Simulation summary

We ran r2SCAN on the Np-Ru-Al compound NpRu2Al (Fm-3m) and found that its bulk modulus B0 is 183 GPa. When Fe2O(AsO4) (C2/c) is calculated with r2SCANh, the energy gap at the r²SCANh level is 0.70 eV. We ran r2SCAN on CuScP2Se6 (P31c) and found that its V/N is 25.3 Å³ per atom. We ran HSE06 on the lithium aluminum fluoride LiAlF4 (Cccm) and found that its V/N is 12.0 Å³ per atom. We ran r2SCAN+rVV10 on KCdSb (P4/nmm) and found that its crystallographic density Dx is 4.82 g/cm3, its formation energy ΔEcp relative to the most competing phases is 6 meV atom⁻¹ and its atomization energy per atom is 2.20 eV atom⁻¹. We ran diffusion Monte Carlo on cohesion (with LDA's fixed nodes, against r2SCAN) on the sodium beryllium phosphide NaBeP (P6_3/mmc) and found that its ΔE_coh (DMC − DFT) is -0.16 eV atom⁻¹. As measured, Mn3O4 (I41/amd) has a formation enthalpy of -1387 kJ/mol (298 K). We ran r2SCAN+U on marokite-type Mn3O4 and found that its E_f is -2.02 eV atom⁻¹. We ran r2SCAN on PON (Cc) and found that its crystallographic density Dx is 2.69 g/cm3 and its atomization energy per atom is 4.95 eV atom⁻¹. We ran r2SCAN on the Th-Ir-Au-Al compound Th3Ir2AuAl3 (P-62m) (no spin) and found that its bulk modulus B0 is 130 GPa. We ran r2SCAN on the calcium hydride Ca8H (Fm-3m) and found that its E_f is -0.07 eV atom⁻¹. We ran r2SCAN on quaternary Heusler VFeCoAl and found that its E_f is -0.34 eV atom⁻¹. When the cesium chromium chloride CsCr2Cl6 (Cm) is calculated with r2SCAN+U, the E_f is -1.60 eV atom⁻¹. We ran the learned potential PET-OMATPES, at its own relaxed structure and not DFT's on SrMn3O6 (R3) and found that its volume V after geometry optimisation with a machine-learned force field is 12.97 Å³ per atom, its E_f (MLIP energies, MLIP-relaxed geometries) is -2.300 eV atom⁻¹ and its MLIP energy above competing phases (MLIP-relaxed structures) is 75 meV atom⁻¹. We ran HSE06 on the iridium telluride Ir2Te3 (Pbcn) and found that its computed band-gap energy is 0.00 eV. When the silver erbium selenide AgErSe2 (R-3m) is calculated with HSE06 (remark: 4f levels left out), the computed smallest direct gap is 3.00 eV. We ran r2SCAN on the calcium manganese zinc germanide CaMnZnGe2 (I-4m2) and found that its E_f is -0.45 eV atom⁻¹.